transition-state theory on ωB97M-V//r2SCAN+rVV10 gives trimethylaluminium adsorbed on a full inhibitor layer of bis(dimethylamino)dimethylsilane (bound by SiMe2(NMe2)2 + H* → SiC4H12N* + C2H7N; 2.1 per nm²) on amorphous SiO2 surface bearing 4.1 OH groups per nm² (1.45 nm² cell) (remark: not checked against measurements; one patch of a glass that a learned potential made; the slab has a lower form; with estimated vibrations) an Arrhenius desorption activation energy of the intact molecule at 250 °C of 1.26 eV, a 150 °C rate constant for desorption as the intact molecule, as log10(k/s⁻¹) of 3.8, a 250 °C rate constant for desorption as the intact molecule, as log10(k/s⁻¹) of 6.7 and a 350 °C rate constant for desorption as the intact molecule, as log10(k/s⁻¹) of 8.6.